Simulation summary

GAM run on CuGe2P3 in No. 9 (remark: doubtful: it includes the strain energy of another functional's geometry) finished: enthalpy of formation = -0.01 eV atom⁻¹
rev-vdW-DF2 run on TaIrAl in No. 189, neutral Ir-on-Al antisite (IrAl), 27-atom supercell, referenced to the pure elements (remark: doubtful: it includes the strain energy of another functional's geometry) finished: E_form = -0.24 eV
r2SCAN+D3(BJ) run on Sc4AgZnGa2 in R-3m, La substituting for Sc (8-fold site), 1 in 16 finished: ΔE_sub = 1.02 eV
r2SCAN+SOC run on CaGa3Al (100) surface in No. 107, 10.8-Å-thick slab finished: N(E) within ~0.2 eV of EF = 0.320 states/eV per atom
DFT (LDA) run on Mg2Zn3STe4 in No. 160 finished: bulk elastic modulus = 51 GPa
r2SCAN0 run on InGaB2N4 in No. 121, neutral Ga-on-B antisite (GaB), 72-site supercell finished: calculated maximum gap around the Fermi energy = 4.280 eV, calculated highest occupied to lowest unoccupied eigenvalue gap = 4.280 eV
SOGGA11 run on MoFeRhNi in No. 119, neutral Mo-on-Ni antisite (MoNi), 36-site supercell finished: N(E) within ~0.4 eV of EF = 0.995 states/eV per atom, spin polarization P close to the Fermi level = -12.67 %, cell spin magnetic moment = 18.9 μ_B, largest local spin magnetic moment μ_spin = 2.104 μ_B
r2SCAN+D3(BJ)+SOC run on LaAg2Si2 (100) surface in No. 139, 8.5-Å-thick slab finished: surface energy σ = 1.67 J/m^2
DFT-HSE06 run on Cs3RbBr4 in I4/mmm, K substituting for Rb, 1 in 5 finished: ΔE_sub = 0.09 eV
DFT-PBEsol run on In3GaP2Sb2 in No. 1, Si substituting for Ga (SiGa), 1-in-4 replacement finished: ΔE_sub = 0.99 eV
r2SCAN+D3(BJ)-ATM run on Y3NbO7 in C2221, neutral Y vacancy (7-fold site), 44-atom cell finished: cell spin magnetic moment = 3 μ_B, largest local spin magnetic moment μ_spin = 0.818 μ_B
r2SCAN+rVV10 run on Ni2SiO4 in Fd-3m, Cd substituting for Ni, 1 in 8 finished: cell spin magnetic moment = 14 μ_B, largest local spin magnetic moment μ_spin = 1.667 μ_B
DFT-PBEsol run on InAlAsSb in No. 156, neutral In-on-As antisite (InAs), 36-atom supercell, referenced to the pure elements (remark: doubtful) finished: E_form = 2.15 eV
HISS run on Au2Ag8In (001) surface in No. 12, 12.5-Å-thick slab finished: work function Φ = 4.11 eV
DFT-HSE06 run on Hf3Si2 (100) surface in No. 127, 10.5-Å-thick slab finished: work function Φ = 3.82 eV
DFT-PBEsol run on HfPdNiAl in P-6m2, (11-20) surface, 8.3 Å film finished: N(E) within ~0.2 eV of EF = 0.652 states/eV per atom
DFT-PBEsol run on Cd3Hg4STe6 in No. 8 finished: bulk elastic modulus = 43 GPa
r2SCAN+D4 run on SrAuP (110) surface in No. 198, 9.3-Å-thick slab finished: EA = 1.84 eV
DFT-PBEsol run on PdAuNiSn2 in No. 156 finished: enthalpy of formation = -0.29 eV atom⁻¹
PBEsol+D3 run on Ga2Te5 (digallium pentatelluride) in No. 36, isolated sheet, 1 ML finished: EA = 3.83 eV
DFT-r2SCAN run on CrPt3 in No. 139, neutral Pt-on-Cr antisite (PtCr), 32-atom supercell, Cr-rich conditions (remark: doubtful: it includes the strain energy of another functional's geometry) finished: E_form = 1.67 eV
r2SCAN+D3(BJ)-ATM run on Zn4HfSnO8 in P2/m, N substituting for O (next to 2 Sn and 2 Zn), 1 in 16 finished: ΔE_sub = 4.71 eV
DFT-r2SCAN run on BaSn2O3 (100) surface in No. 74, 9.2-Å-thick slab finished: EA = 3.22 eV
mBEEF run on YCuOSe in P4/nmm, (100) surface, 3.8 Å film finished: EA = 3.02 eV
DFT-r2SCAN run on AlB2P2As in C2, (100) surface, 10.3 Å film finished: EA = 4.19 eV
MACE-MPA-0 (machine-learned potential) run on Mn8In in No. 139 finished: single-crystal elastic constant C44 = 95.96 GPa, Γ-point frequency of the computational cell's topmost phonon branch = 250.1 cm-1, Poisson's ratio (Hill) = 0.306, longitudinal wave speed cL in a polycrystal = 5.271 km s⁻¹, transverse sound velocity vt of the polycrystalline aggregate = 2.788 km s⁻¹, elastic-constant Debye temperature TD = 401.6 K
PET-OMAD-S (machine-learned potential) run on CuHg2BS4 in I-4 finished: mean atomic volume = 18.7 Å3/atom
optPBE-vdW run on Pt2AuCu9 in No. 123 finished: N(E) within ~0.4 eV of EF = 0.322 states/eV per atom
DFT-r2SCAN run on pyrite-type palladium pernitride in No. 205, Y substituting for Pd (YPd), 1-in-8 replacement (remark: doubtful) finished: ΔE_sub = -3.56 eV
rVV10 run on HfZrVS6 in P312 finished: magnetic moment = 0.11 μB/atom
DFT-HSE06 run on Y5Rh2Pt in Fmmm, neutral Pt vacancy, 32-atom cell, from the pure elements (remark: doubtful: it includes the strain energy of another functional's geometry) finished: E_form = 3.68 eV
DFT-PBEsol run on BaLaPd2Sb2 in P-3m1 finished: N(E) within ~0.2 eV of EF = 0.431 states/eV per atom, GH = 25.30 GPa, Young's modulus (Voigt–Reuss–Hill average) = 67.76 GPa, single-crystal elastic constant C11 = 128.0 GPa, single-crystal elastic constant C12 = 91.42 GPa, single-crystal elastic constant C13 = 37.97 GPa